formula, system, method, remark, log10 of the ratio of the uptake rate on Cu(111) to that on HfO2 at 150 °C, log10 of the ratio of the uptake rate on Cu(111) to that on HfO2 at 250 °C
"bare copper(111) versus amorphous HfO2, OH coverage 6.7 nm⁻²", "initial uptake of tetrakis(tert-butoxo)hafnium after the inhibitor butanethiol (100 Pa; a layer with a one-molecule gap in each cell wherever it stays), P_prec = 10 Pa", transition-state theory on rev-vdW-DF2//r2SCAN+rVV10 (no better than guessing on published processes), "this method missed its lab check on sticking probabilities; first steps on ideal surfaces, not a film's selectivity; one patch of a glass that a learned potential made; this approach missed its lab check on selectivity; uptake on Cu(111) may be too high; uptake on HfO2 is rough", -24.6, -19.7